Computed values

Compound	Space group	System	Theory	Remark	Result
Sb_Si defect 1.6 Å beneath the Ni/Si-terminated (010) surface of NiSi	-	lattice constants ordered b < a < c	rev-vdW-DF2	this method missed its lab check on pure metals; metastable, as a structure with a displaced host atom lies lower	energy change on replacing one silicon atom with antimony drawn from gaseous SbH<sub>3</sub> less 3/2 H<sub>2</sub>, the removed atom going to solid silicon -0.04 eV; ΔE<sub>seg</sub> (this site minus the equivalent site at 5.0 Å depth) -0.11 eV
Ni thermal ALD on Ni(111) with Ni(CH<sub>2</sub>CHCH<sub>2</sub>)<sub>2</sub> as the precursor and CH<sub>3</sub>CH<sub>2</sub>OH as the co-reactant	-	doses: 10 Pa for 2 s then 100 Pa for 10 s, with 5 s purges	a mean-field microkinetic model on optB88-vdW//rev-vdW-DF2 (worse than guessing on published processes)	this model missed its lab check; the model has no sink for the precursor's carbon, so any that stays limits growth; no growth of Ni, with solid C favoured; that may be false, as this functional puts deposition too far uphill	net growth per cycle (GPC) of Ni at 100 °C 0.0084 atoms/nm²
tetragonal NbAl<sub>3</sub>	I4/mmm	D0₂₂, strain along the (110) normal only, in-plane cell frozen	r2SCAN meta-GGA	-	minimum acoustic wave modulus ρv_min² (18% strain in tension) 25.6 GPa
gas-phase reaction between WO<sub>2</sub>Cl<sub>2</sub> and GeH<sub>3</sub> yielding WO<sub>2</sub>Cl and GeH<sub>3</sub>Cl by abstraction	-	-	ωB97M-V//ωB97X-D3(BJ)	this method missed its lab check on transition metals' reaction enthalpies; strong spin-orbit coupling is left out	reaction enthalpy ΔH<sub>r</sub> (298 K) 29.0 kJ mol⁻¹; Gibbs free energy of reaction at 100 °C and 1 bar 22.2 kJ mol⁻¹; Gibbs free energy of reaction at 200 °C and 1 bar 20.6 kJ mol⁻¹; Gibbs free energy of reaction at 300 °C and 1 bar 19.2 kJ mol⁻¹; Gibbs free energy of reaction at 400 °C and 1 bar 17.8 kJ mol⁻¹
amorphous In-Ga mixed oxide with a molar In-to-Ga ratio of 2:1	-	Ga atom (bonded to 5 O; 3.84 Å from the defect) at an O vacancy (charge +2; the missing O was bonded to 3 In and 1 Ga; nearest metals Ga at 1.8 Å, In at 2.1 Å, In at 2.1 Å, In at 2.6 Å and Ga at 3.8 Å)	HSE06 on r2SCAN geometries	such values missed their lab check; a learned potential made the glass; includes a lasting rearrangement of the glass	⁷¹Ga NMR quadrupolar coupling parameter C_Q 14.2 MHz
pristine (010) facet of β-phase Ga<sub>2</sub>O<sub>3</sub>	-	C atom (bonded to 3 H and N; one of 2 alike) of intact adsorbed SiMe3(NMe2), surface coverage 0.73 nm⁻²	HSE06 ΔSCF on r2SCAN+rVV10 geometries	not checked against measurements; the surface is metastable, as it has a lower form	binding-energy offset of the C 1s XPS peak from that of C bonded to 3 H and one N in gas-phase N-(trimethylsilyl)dimethylamine 0.48 eV
gaseous Ni(CH3NC(CH2)NCH3)(Me-amd)	-	Me-amd: N,N'-dimethylacetamidinate	PW6B95-D3(BJ)//ωB97X-D3(BJ)	-	energy of the quartet relative to the doublet 17.4 kJ/mol
AlAs	-	substitutional Te impurity at the As site (Te<sub>As</sub>), ground-state structure at each charge state q	r2SCAN meta-GGA	not checked against measurements	triply degenerate eigenvalue of the elastic dipole tensor (q = +1, E<sub>F</sub> = E<sub>v</sub>, > 0 for dilatation of the crystal) 5.5 eV